A (010) slab of Y4MgAg3 (No. 47) was studied in r²SCAN, where its surface energy per unit area equals 1.02 J m⁻². Within r²SCAN, a (100) slab of Ag7Te2Br3 (No. 36) is found to have a surface energy per unit area of 0.09 J m⁻². Within r2SCAN+rVV10, a (311) slab of Dy2CdTe4 (No. 227) is found to have a surface energy per unit area of 0.61 J m⁻². A (11-20) slab of FeCo5 (No. 164) was studied in r²SCAN, where its surface energy per unit area equals 2.51 J m⁻². The (210) surface of YNi4Ge2 (P42/mnm) (no spin) was studied in r²SCAN, where its surface energy per unit area equals 1.67 J m⁻². Within r²SCAN, a (111) slab of Zr7O11N2 (No. 1) is found to have a surface energy per unit area of 1.19 J m⁻². Within r²SCAN, a (0001) slab of Ho5S4 (No. 166) is found to have a surface energy per unit area of 1.12 J m⁻². The (01-11) surface of Sc4In2O9 (P-3c1) was studied in r²SCAN, where its surface energy per unit area equals 1.62 J m⁻². Within r²SCAN, a (31-1) slab of NaSrBP2O8 (No. 9) is found to have a surface energy per unit area of 0.68 J m⁻². A (111) slab of Hf2Pd3Hg (No. 99) was studied in r²SCAN, where its surface energy per unit area equals 1.66 J m⁻². A (01-15) slab of Ti8C4N (No. 166) was studied in r²SCAN, where its surface energy per unit area equals 2.47 J m⁻². Within r²SCAN, a (10-14) slab of rubidium hexafluororuthenate(V) (RbRuF6) (No. 166) is found to have a surface energy per unit area of 0.16 J m⁻². Within r²SCAN, a (001) slab of NaLi2Ag2 (No. 123) is found to have a surface energy per unit area of 0.54 J m⁻². A (101) slab of orthorhombic calcium zirconium oxide (No. 62) was studied in r²SCAN, where its surface energy per unit area equals 1.35 J m⁻². A (001) slab of Mg3Ir2P2 (No. 71) was studied in r²SCAN, where its surface energy per unit area equals 0.68 J m⁻². Within r2SCAN+rVV10, the (001) surface of Sr2LuBiO6 (P21/c) is found to have a surface energy per unit area of 1.35 J m⁻². The (010) surface of Cu2CdGeTe3S (Cm) was studied in r2SCAN+rVV10, where its surface energy per unit area equals 0.61 J m⁻². A (110) slab of Nb8Ru (No. 139) was studied in r²SCAN, where its surface energy per unit area equals 2.34 J m⁻². The (210) surface of V3P (P42/n) was studied in r²SCAN, where its surface energy per unit area equals 2.54 J m⁻². The (011) surface of Ni2Pd (Immm) was studied in r²SCAN, where its surface energy per unit area equals 2.02 J m⁻². Within r²SCAN, a (110) slab of NaAlSe2 (No. 140) is found to have a surface energy per unit area of 0.17 J m⁻². A (01-12) slab of Ga3Te (No. 166) was studied in r2SCAN+rVV10, where its surface energy per unit area equals 0.44 J m⁻². A (211) slab of MgCdGe2P4 (No. 82) was studied in r²SCAN, where its surface energy per unit area equals 0.86 J m⁻². Within r²SCAN, a (110) slab of half-Heusler ZrRhSb is found to have a surface energy per unit area of 1.70 J m⁻².